zinc blende GaN co-doped with 12.5% Be and 12.5% Hf on the cation sites, fully relaxed, single Ga36Be6Hf6N48 SQS
functional: DFT-LDA
remark: not checked against measurements
energy relative to the wurtzite phase: 2.1 meV per formula unit

reactant complex of the gas-phase insertion ScCp2Cl + SiF2 → Sc(SiClF2)Cp2, 2S+1 = 1
functional: PBE0-D3(BJ)//ωB97X-D3(BJ)
remark: not checked against measurements
enthalpy relative to the separated reactants at 298 K: -102.0 kJ/mol

a shorted capacitor of wurtzite AlN (0001) between Pt(111) electrodes, 8 cation planes thick, fcc Pt strained to fit the film, abrupt single-domain model, with 1 N added for each outermost cation at its top interface, polarized toward the top interface, planes counted from the interface that the polarization points away from
functional: r²SCAN+rVV10
remark: not checked against measurements; an electrode reconstructed
PDOS of cation plane 7 at the Fermi level: 0.00061 per eV per cation
PDOS of cation plane 8 at the Fermi level: 0.0045 per eV per cation

amorphous In-Zn-O with In:Zn = 1:2, O atom (bonded to 1 In and 3 Zn; 2.64 Å from the defect) at two interstitial H from a split H2 (charge 0; as one H on metal and a hydroxyl; the metals nearest to either H are Zn at 1.6 Å, Zn at 2.4 Å, Zn at 2.4 Å, Zn at 2.5 Å and In at 2.6 Å)
functional: r²SCAN
remark: such values missed their lab check; a learned potential made the glass
¹⁷O quadrupolar coupling constant C_Q: -2.12 MHz
EFG asymmetry parameter η: 0.85

clean Mo(100) surface after addition of 7.6 F/nm², recoil ejection of MoF from the surface, MoF with its shared ligands kicked outward normal to the surface, its Mo bonded to 9 surface Mo and 1 surface F atoms, its F atoms making 1 bonds to surface Mo, Mo 1.52 Å under the uppermost atom, 0.79 nm², 0 K
functional: r²SCAN
mean length of its Mo–Mo bonds with the surface prior to the kick: 2.91 Å
molybdenum–fluorine bond length to the surface before the kick: 2.18 Å
fluorine–molybdenum bond length to the surface before the kick: 2.10 Å
Mo-F bond length within the group before the kick: 2.10 Å
initial net Bader charge of the group: -0.08 e
Bader charge on the kicked Mo atom before the kick: 0.56 e

isolated slab with 6 metal-atom layers built from bulk antipolar Pbca Hf0.5Zr0.5O2 in the (001) orientation, Miller indices for a 10.0 × 5.2 × 5.1 Å cell, alternating Hf and Zr planes, unpassivated, 2 Gd_Hf + 1 V_O per 53 Å² cell, dopants in the surface cation layer
functional: r²SCAN+rVV10
remark: this method missed its lab check; includes a lasting rearrangement of the host; the doped film is only metastable with the dopants in the middle; includes a rearrangement of a face with the dopants in the middle
dopant segregation energy ΔE_seg from the slab centre (negative when favoured): -0.768 eV per Gd

normal Si-O bond close to the Si(001)/HfO2 interface, 0.1 Å into the Si from interface 2, the lower (001) face of Si against HfO2, total charge 0, reaction: Si-O + H2 → Si-H + H-O
functional: r²SCAN
remark: one path at one site in one model; not checked against measurements
energy change from the isolated neutral site and gaseous H2 to the initial state: 0.23 eV
apparent activation energy relative to the separated neutral site and gas-phase H2: 2.54 eV

gaseous LaCl3(thf), name: trichloro(tetrahydrofuran)lanthanum
functional: ωB97M-V without VV10//ωB97X-D3(BJ)
remark: not checked against measurements
orientationally averaged static electronic polarizability: 20.3 Å3

Co_Mo–V_Se complex in free-standing monolayer 2H-MoSe2
functional: rev-vdW-DF2
thermodynamically stable charge state with the Fermi level at mid-gap: 0.00 e

layered hexagonal phase of AlN containing lithium at 8.33% and vanadium at 8.33% of the cation sites, constrained to stay flat, fully relaxed, single Al40Li4V4N48 SQS
functional: r²SCAN+rVV10
average Bader charge of Al: 2.52 e
average Bader charge of Li: 0.87 e
average Bader charge of V: 2.02 e
average Bader charge of N: -2.34 e

gaseous Ru(SiClF2)Cl(CO)3
functional: ωB97X-D3(BJ)
total dipole moment: 3.02 D

amorphous In-Ga-Zn oxide (In:Ga:Zn = 3:1:1), O atom (neighbours Ga at 1.94 Å (which has 4 O), Zn at 2.06 Å (4 O), In at 2.20 Å (5 O), In at 2.40 Å (5 O); 2.63 Å from the defect) at an O vacancy (charge +2; the missing O was bonded to 3 In; nearest metals In at 2.2 Å, In at 2.5 Å, In at 3.1 Å, Ga at 3.5 Å and In at 3.5 Å), 1 eV broadening, energy scale calibrated to ZnO's measured peak
functional: r²SCAN with half a core hole
remark: such values missed their lab check; a learned potential made the glass
onset energy of the oxygen K-edge NEXAFS spectrum at the 0.25 Mb level: 531.06 eV
intensity-weighted mean energy of the O K-edge absorption (528–548 eV): 538.36 eV
O K-edge XAS peak position (1st of 2 peaks): 534.1 eV
O K-edge NEXAFS peak energy (2nd peak out of 2): 538.3 eV

gaseous V(NMe2), name: (dimethylamido)vanadium
functional: binary-encounter-Bethe (BEB) theory on G0W0 levels//ωB97X-D3(BJ)
remark: not checked against measurements
⟨σ_ion v⟩ for Maxwellian electrons at kT_e = 2 eV: 1.6e-15 m³/s
⟨σ_ion v⟩ for Maxwellian electrons at kT_e = 3 eV: 7.4e-15 m³/s
⟨σ_ion v⟩ for Maxwellian electrons at kT_e = 5 eV: 3.2e-14 m³/s
⟨σ_ion v⟩ for Maxwellian electrons at kT_e = 10 eV: 1.2e-13 m³/s

amorphous In-Zn-O with In:Zn = 5:1, In atom (bonded to 6 O at 2.03 to 2.33 Å), quenched structure 7, no defects
functional: LAK on r²SCAN geometries
remark: such values missed their lab check, which had only other elements; a learned potential made the glass; the sign means little, as η is near 1
¹¹⁵In C_Q: 220 MHz

MgZnO2 (Pmc21, no. 26), point defect Be_Zn, alloy with an ordered atomic arrangement
functional: r²SCAN with HSE06 band edges
most positive thermodynamically stable charge state: 1 e
lowest value of q among the stable charge states: 0.00 e

gas-phase reaction ScHBr2 + H2 → ScH2Br + HBr
functional: ωB97M-V//ωB97X-D3(BJ)
remark: this method missed its lab check on transition metals' reaction enthalpies
ΔH_rxn at 298 K: 210.4 kJ/mol
free enthalpy of reaction Δ_rG at 100 °C and 1 bar: 201.2 kJ/mol
free enthalpy of reaction Δ_rG at 200 °C and 1 bar: 198.6 kJ/mol
free enthalpy of reaction Δ_rG at 300 °C and 1 bar: 196.0 kJ/mol
free enthalpy of reaction Δ_rG at 400 °C and 1 bar: 193.5 kJ/mol